PBE predicts that SrGaGeH [P3m1] (on the lattice of CaGaGeH) has a mean distance d_avg of the 3 nearest atoms from the Sr site of 2.429 angstrom.